rutile germania, N_O, charge-neutral, 1 unpaired spin
functional: DFT-r2SCAN
N-Ge bond length (2 nearest Ge atoms): 1.92 Å
N–Ge stretching force constant for the 2 nearest Ge neighbors: 11.5 eV/Å²
separation between nitrogen and its 3rd closest neighbouring germanium atom: 1.93 Å
N–Ge stretching force constant for the 3rd nearest Ge atom: 10.5 eV/Å²